Computed values

According to rev-vdW-DF2, TiBr4 on clean Ir(111) (coverage 0.98 × 10¹⁴ cm⁻², molecular state) has a shortest interfacial Ti-Ir bond, adsorbate Ti to substrate Ir of 2.37 angstrom.